* KSrMg4 (F-43m): HSE06 (remark: doubtful) density of states within about 0.2 eV of the Fermi level 0.689 states/eV per atom
* Au2SnGeTe4 (Fmm2): r2SCAN+D3(BJ) density of states within about 0.2 eV of the Fermi level 0.129 states/eV per atom
* Ti2Li (I4/mmm), on the lattice of Ti2Ag: r2SCAN density of states within about 0.2 eV of the Fermi level 0.641 states/eV per atom, mean Fermi velocity 3.435 10⁵ m/s
* Au2AgCu (Immm): BEEF-vdW density of states within about 0.2 eV of the Fermi level 0.295 states/eV per atom, mean Fermi velocity 10.64 10⁵ m/s, Drude plasma energy (mean over directions) 8.311 eV, resistivity times mean free path, ρλ (mean over directions) 8.978 10⁻¹⁶ Ω m²
* D022 NbAl3 (I4/mmm), -0.8% biaxial strain in the (110) plane: PBEsol density of states within about 0.2 eV of the Fermi level 0.160 states/eV per atom, mean Fermi velocity 2.920 10⁵ m/s, energy relative to the unstrained cell 2.183 meV/atom, mean in-plane stress, positive in tension -2.844 GPa
* Ba3La (Pmm2), on the lattice of Ba3Sr: LDA density of states within about 0.2 eV of the Fermi level 1.839 states/eV per atom
* VAu4 (I4/mmm), -3% biaxial strain in the (001) plane: LDA (VWN) density of states within about 0.2 eV of the Fermi level 0.588 states/eV per atom
* Ag2Zr2Zn (I4/mmm): HSE06 density of states within about 0.2 eV of the Fermi level 0.622 states/eV per atom
* CaLa2Ir (R-3m): MS-PBEl density of states within about 0.2 eV of the Fermi level 0.873 states/eV per atom, mean Fermi velocity 3.414 10⁵ m/s
* AuIn2 (Fm-3m), +1.5% uniaxial strain along [110]: revTPSS density of states within about 0.2 eV of the Fermi level 0.339 states/eV per atom, mean Fermi velocity 11.89 10⁵ m/s, energy relative to the unstrained cell 0.261 meV/atom, uniaxial stress, positive in tension 0.528 GPa
* La2Sc2Ge2N (I4/mmm): r2SCAN density of states within about 0.2 eV of the Fermi level 0.823 states/eV per atom
* NbMoAs2 (Imm2): AM05 density of states within about 0.2 eV of the Fermi level 0.408 states/eV per atom, mean Fermi velocity 4.457 10⁵ m/s
* VGaFe2 (P4/mmm): PBEsol density of states within about 0.2 eV of the Fermi level 0.264 states/eV per atom, mean Fermi velocity 2.180 10⁵ m/s, shear modulus (Hill average) 126.8 GPa, Young's modulus (Hill average) 323.8 GPa, elastic constant C11 393.5 GPa, elastic constant C12 156.0 GPa
* Hg2Ag3 (C2/m), on the lattice of Au2Ag3: r2SCAN+D3(BJ)+SOC density of states within about 0.2 eV of the Fermi level 0.250 states/eV per atom
* Mg2Pd3As (R-3m): rev-vdW-DF2 density of states within about 0.2 eV of the Fermi level 0.524 states/eV per atom
* In4BSb5 (Imm2), +1% biaxial strain in the (001) plane, other dimensions held: HSE03 density of states within about 0.2 eV of the Fermi level 0.016 states/eV per atom, energy relative to the unstrained cell 2.056 meV/atom, mean in-plane stress, positive in tension 1.036 GPa
* Hf2Cu3Ga (R-3m): r2SCAN density of states within about 0.2 eV of the Fermi level 0.704 states/eV per atom, spin polarisation near the Fermi level 30.74 %, largest spin moment on one atom 0.668 μB
* CuGaW2O6 (R3), -0.8% biaxial strain in the (0001) plane: HSE06 density of states within about 0.2 eV of the Fermi level 0.366 states/eV per atom, energy relative to the unstrained cell 1.286 meV/atom, mean in-plane stress, positive in tension -2.588 GPa
* VTi2SiC4 (P3m1): LDA density of states within about 0.2 eV of the Fermi level 0.465 states/eV per atom
* Ti3NbPd2 (P4/mmm): PBEsol density of states within about 0.2 eV of the Fermi level 1.233 states/eV per atom, shear modulus (Hill average) 39.08 GPa, Young's modulus (Hill average) 108.4 GPa, elastic constant C11 190.5 GPa, elastic constant C12 170.0 GPa, elastic constant C13 120.3 GPa
* HfCrC (P3m1): WC density of states within about 0.2 eV of the Fermi level 0.928 states/eV per atom, mean Fermi velocity 2.106 10⁵ m/s, spin polarisation near the Fermi level -26.79 %, largest spin moment on one atom 0.953 μB
* SnZr3CGe3 (P3m1): WC density of states within about 0.2 eV of the Fermi level 0.528 states/eV per atom
* ordered GaTe0.5S0.5 (R3m): PBEsol density of states within about 0.2 eV of the Fermi level 0.261 states/eV per atom, mean Fermi velocity 7.071 10⁵ m/s
* hexagonal close-packed Mg, -3.6% uniaxial strain along [11-20]: HSE06 density of states within about 0.2 eV of the Fermi level 0.352 states/eV per atom, mean Fermi velocity 10.49 10⁵ m/s